When Sr2TiO4:K,Ta (RP structure, 1 K_Sr and 1 Ta_Ti per 4 f.u.) (lowest arrangement found, stress-free, space group Pmm2, the ideal Ruddlesden-Popper cell's axes a ≤ b) is calculated with DFT (PBEsol) (remark: the same calculation in r2SCAN+rVV10 missed its lab check; the cell is polar, so this may be a frozen ferroelectric's response), the soft-mode frequency ω_s in the a direction is 72 1/cm, the wavenumber of the soft transverse optical phonon polarised along b is 72 1/cm, the soft-mode frequency (E ∥ c) is 351 1/cm, the ratio of the soft-mode dielectric strength to the ionic permittivity along a is 0.15, the soft-mode fraction of the ionic dielectric tensor component ε_ion,bb is 0.15 and the relative contribution of the soft mode to the lattice dielectric constant along c is 0.49.
When Mg/Ta co-substituted rutile TiO2 (1 Mg and 2 Ta per 8 f.u., each replacing one Ti) (lowest-energy configuration found, zero stress, space group Imm2, ideal rutile axes a ≤ b) is calculated with DFT-LDA (remark: the same calculation in r2SCAN+rVV10 missed its lab check; functionals disagree on how polar it is; the cell is polar, so this may be a frozen ferroelectric's response; undoped rutile TiO2 comes out much too soft), the soft-mode frequency ω_s in the a direction is 41 1/cm, the wavenumber of the soft transverse optical phonon polarised along b is 41 1/cm, the soft-mode frequency (E ∥ c) is 95 1/cm, the ratio of the soft-mode dielectric strength to the ionic permittivity along a is 0.76, the soft-mode fraction of the ionic dielectric tensor component ε_ion,bb is 0.76 and the relative contribution of the soft mode to the lattice dielectric constant along c is 0.54.